Calculated properties

formula; space group; case; functional; remark; result
VAgGa; P4/nmm; Ta atom occupying a vanadium lattice site, 1 of 8 replaced; DFT-r2SCAN; -; electronic density of states near the Fermi level (within about 0.4 eV) 0.455 states/eV per atom
Cr₃Rh₄; C2/m; -; HSE12; -; electronic density of states near the Fermi level (within about 0.2 eV) 0.632 states/eV per atom
Rh₃Co; P6₃/mmc; neutral vacancy on the Rh sublattice, 24-atom cell, Co-rich growth conditions; DFT-HSE06; doubtful: it includes the strain energy of another functional's geometry; defect formation energy 0.59 eV
AmOCl; P4/nmm; neutral vacancy on the Cl sublattice, 24-atom host supercell; LDA+U; -; "total magnetization of the cell 49 μB; maximum atom-resolved spin moment 5.455 μB"
Y₂ScN₃; Immm; -; DFT (LDA); doubtful: the gap is so narrow that the bands may be crossed or inverted; computed Eg 0.02 eV
ZnCd5Se3S3; Pm; -; DFT-PBEsol; -; formation energy from the elements -0.60 eV/atom
Ga₃Al₂P₂Sb₃; Cm; (010) surface, 4.1 Å thin film; DFT-r2SCAN; -; surface energy σ 0.55 J m-2
Ba₄Mg₃Cd; Im-3m; -; PET-OMat-S (machine-learned potential); -; "transverse elastic wave velocity in the polycrystal 1.682 km/s; Debye characteristic temperature from elastic data 160.3 K"